| Compound | Space group | System | Functional | Result |
|---|---|---|---|---|
| TaIrGe | F-43m | - | LDA | hole conductivity effective mass (directional harmonic mean) 0.605 m₀ |
| W3Ru | Fm-3m | on the lattice of Nb3Ru | r2SCAN | DOS within ~0.2 eV of EF 1.131 states/eV per atom; mean magnitude of the group velocity on the Fermi surface 3.843 10⁵ m/s |